Computed values

At the LDA on r2SCAN+rVV10 geometries level, a free-standing (-111) film of 6 cation layers cut from monoclinic (P21/c) ZrO2 (bare, doped with 2 Nd for Zr and 1 O vacancy per 44 Å² cell, dopants in the second cation layer) (remark: not checked against measurements; includes a move of the O vacancy to the surface) shows a solution energy (taking up hexagonal Nd2O3 and giving off monoclinic ZrO2) of 0.118 eV per Nd and a change on doping in the vacuum-level step (face near the dopants minus far face) of -0.17 eV.